Calculated properties

With PET-OMAD-S (machine-learned potential), we obtain for triclinic CsGaTe2 (#2) (remark: doubtful) a lowest optical phonon frequency at Γ (imaginary shown as negative) of 23.17 cm^-1.

Calculations on Ti3NbCN3 (Pmm2) with DFT-PBEsol yield a lowest optical phonon frequency at Γ (imaginary shown as negative) of 156.4 cm^-1, an e-ph coupling constant of 0.675 and an electron mean free path λ (300 K) of 4.075 nm.

With DFT-PBEsol, we obtain for orthorhombic FeCd2 (#63) (lattice parameters set to FeZn2 values) a lowest optical phonon frequency at Γ (imaginary shown as negative) of 75.28 cm^-1.

With PET-OMAD-S (machine-learned potential), we obtain for rhombohedral Cd3ZnSeTe3 (#160) a lowest optical phonon frequency at Γ (imaginary shown as negative) of 24.26 cm^-1, a mean phonon thermal conductivity κph at a temperature of 300 K of 3.801 W/(m K), a phonon thermal conductivity perpendicular to the c-axis at 300 K of 4.225 W/(m K), a lattice thermal conductivity parallel to c (300 K) of 2.953 W/(m K) and an average lattice thermal conductivity of the isotopically pure crystal at 300 K of 3.853 W/(m K).

With DFT-PBEsol, we obtain for WV2C3 (Amm2) a lowest optical phonon frequency at Γ (imaginary shown as negative) of 145.3 cm^-1.

With PET-MAD-S 1.6 (machine-learned potential), we obtain for ZnO2 (Pa-3) a lowest optical phonon frequency at Γ (imaginary shown as negative) of 129.2 cm^-1.

With DFT (r2SCAN), we obtain for monoclinic K4CaSnSe2Te2 (#6) (lattice parameters set to K4SnPbSe2Te2 values) a lowest optical phonon frequency at Γ (imaginary shown as negative) of 27.29 cm^-1, a relative permittivity εr (electronic contribution, averaged over directions) of 4.135 and a directionally averaged long-wavelength refractive index of 2.033.

With DFT-PBEsol, we obtain for rhombohedral Sr2ScNbO6 (#148) a lowest optical phonon frequency at Γ (imaginary shown as negative) of -39.61 cm^-1, a relative permittivity εr (electronic contribution, averaged over directions) of 4.975, a directionally averaged long-wavelength refractive index of 2.231 and a birefringence n∥ − n⊥ relative to the optic axis of -0.021.

With vdW-DF2, we obtain for monoclinic indium monoselenide (InSe) (#12) (uniaxial strain ε = -3% along [001]) a lowest optical phonon frequency at Γ (imaginary shown as negative) of 50.33 cm^-1.

Calculations on hexagonal Hf2ScN (#194) (uniaxial strain ε = +2.4% along [11-20]) with DFT-PBEsol yield a lowest optical phonon frequency at Γ (imaginary shown as negative) of 36.38 cm^-1.

Calculations on tetragonal VCo3Zn2 (#123) with hybrid DFT (HSE06) yield a lowest optical phonon frequency at Γ (imaginary shown as negative) of 134.3 cm^-1.

With DFT (r2SCAN), we obtain for tetragonal Ba4H4At3I (#107) a lowest optical phonon frequency at Γ (imaginary shown as negative) of 47.32 cm^-1, a relative permittivity εr (electronic contribution, averaged over directions) of 4.470, a directionally averaged long-wavelength refractive index of 2.114 and a birefringence n∥ − n⊥ relative to the optic axis of 0.003.

With GFN1-xTB (tight binding), we obtain for trigonal Ga2AlBP4 (#156) a lowest optical phonon frequency at Γ (imaginary shown as negative) of 64.21 cm^-1.

Calculations on rhombohedral Ge2AlTaO6 (#166) with DFT-PBEsol yield a lowest optical phonon frequency at Γ (imaginary shown as negative) of -93.06 cm^-1, a relative permittivity εr (electronic contribution, averaged over directions) of 5.787, a directionally averaged long-wavelength refractive index of 2.406 and a birefringence n∥ − n⊥ relative to the optic axis of -0.484.

Calculations on ScNb3Zr2 (P-62m) with DFT-PBEsol yield a lowest optical phonon frequency at Γ (imaginary shown as negative) of -52.09 cm^-1.

Calculations on HfTiSi2S8 (I-4m2) with DFT (r2SCAN) yield a lowest optical phonon frequency at Γ (imaginary shown as negative) of -49.00 cm^-1.

Calculations on Ti2Nb2CN3 (Imm2) with PET-OMat-S (machine-learned potential) yield a lowest optical phonon frequency at Γ (imaginary shown as negative) of 134.2 cm^-1.

Calculations on Mg6SO3Se2 (P1) (+1% biaxial strain in the (100) plane) with DFT (r2SCAN) yield a lowest optical phonon frequency at Γ (imaginary shown as negative) of 75.80 cm^-1, a relative permittivity εr (electronic contribution, averaged over directions) of 3.969 and a directionally averaged long-wavelength refractive index of 1.992.

With DFT (r2SCAN), we obtain for rhombohedral In2Al3P2Sb3 (#160) (pressure: 1 GPa) a lowest optical phonon frequency at Γ (imaginary shown as negative) of 30.58 cm^-1.

Calculations on tetragonal MgLu2Zn (#123) with DFT-PBEsol yield a lowest optical phonon frequency at Γ (imaginary shown as negative) of 79.38 cm^-1, a ρab (phonon-limited, 300 K) of 54.44 uOhm cm, a phonon-limited electrical resistivity ρc at 300 K of 35.41 uOhm cm, an e-ph coupling constant of 0.444 and an electron mean free path λ (300 K) of 3.665 nm.

With DFT (r2SCAN), we obtain for TiAl3-type VPt3 (uniaxial strain ε = +1.5% along [110]) a lowest optical phonon frequency at Γ (imaginary shown as negative) of 110.8 cm^-1.

Calculations on rhombohedral Sc4PdNi2Cu (#166) ([0001], [1-100] shear strain component = +4.5%) with PET-OMAD-S (machine-learned potential) yield a lowest optical phonon frequency at Γ (imaginary shown as negative) of 75.86 cm^-1.

With DFT-PBEsol, we obtain for trigonal KInS2 (#156) a lowest optical phonon frequency at Γ (imaginary shown as negative) of 64.64 cm^-1, a relative permittivity εr (electronic contribution, averaged over directions) of 5.274 and a directionally averaged long-wavelength refractive index of 2.296.

With MACE-MPA-0 (machine-learned potential), we obtain for rhombohedral InGa2BSb4 (#160) a lowest optical phonon frequency at Γ (imaginary shown as negative) of 30.78 cm^-1.